Computed values

PBEsol predicts that BaCaZnBi$_{2}$ intermetallic [Cmc2$_{1}$] has a bulk modulus B of 35 GPa. HSE06 gives SnPb2O4 [P1] (+4.5% biaxial strain in the (001) plane) a calculated lowest direct bandgap of 2.750 eV.